{"compound": "rhombohedral TlSbO3", "space_group": "R-3", "method": "rev-vdW-DF2", "mass density [g/cm3]": 6.87, "energy above the convex hull of competing phases [meV/atom]": -87}
{"compound": "Ta3Be2Si", "space_group": "Fd-3m", "method": "r2SCAN", "V/N [Å³ per atom]": 13.7}
{"compound": "Ta8NiPd", "space_group": "P4/mmm", "method": "r2SCAN", "mass density [g/cm3]": 15.77, "energy above the convex hull of competing phases [meV/atom]": 95, "E_coh per atom [eV atom⁻¹]": 7.31, "electronic density of states at the Fermi level N(EF) [per eV per atom]": 0.84}
{"compound": "triclinic CsGa4O(OH)3F8", "space_group": "P1", "method": "r2SCAN", "calculated band gap [eV]": 4.29}
{"compound": "Bi2SeS2", "space_group": "R-3m", "method": "HSE06+D3", "calculated band gap [eV]": 1.41}
{"compound": "orthorhombic CsLi3I4", "space_group": "Cmcm", "method": "r2SCAN", "G-modulus [GPa]": 6, "elastic modulus (E) [GPa]": 16}
{"compound": "monoclinic La17CmO24Cl6", "space_group": "P2/m", "method": "r2SCAN", "enthalpy of formation [eV atom⁻¹]": -3.54}
{"compound": "tetragonal LiMgSb", "space_group": "P42/mmc", "method": "r2SCAN+rVV10", "G-modulus [GPa]": 29, "elastic modulus (E) [GPa]": 71}
{"compound": "(01-12) trigonal TiV4MoO9 surface", "space_group": "P321", "method": "r2SCAN", "remark": "on the second side of (01−12), with the saddle 0.04 eV below the gas", "kinetic barrier to dissociative adsorption of H2 gas with the r2SCAN meta-GGA [eV]": 0}
{"compound": "orthorhombic silver metasilicate (Ag2SiO3)", "space_group": "P212121", "method": "r2SCAN", "enthalpy of formation [eV atom⁻¹]": -1.58}
{"compound": "Mg2Mo3O8", "space_group": "P63mc", "method": "r2SCAN", "enthalpy of formation [eV atom⁻¹]": -2.43}
{"compound": "orthorhombic Rb2Ba3GaTa3O13", "space_group": "Cmcm", "method": "r2SCAN+rVV10", "mass density [g/cm3]": 7.47, "E_coh per atom [eV atom⁻¹]": 6.40}
{"compound": "tetragonal RbY2Au4", "space_group": "I4/mmm", "method": "r2SCAN", "K0 [GPa]": 48}
{"compound": "TiTaVIr3Ge2Bi", "space_group": "Cm", "system": "(100) surface", "method": "r2SCAN", "remark": "may be polar", "specific surface energy [J/m2]": 1.66}
{"compound": "orthorhombic Sr2PtO4", "space_group": "Pbca", "method": "r2SCAN", "mass density [g/cm3]": 7.33, "energy above the convex hull of competing phases [meV/atom]": 12, "E_coh per atom [eV atom⁻¹]": 5.06}
{"compound": "rhombohedral NaHfTi2N4", "space_group": "R-3m", "method": "r2SCAN", "magnetic moment [μ_B/atom]": 0.00}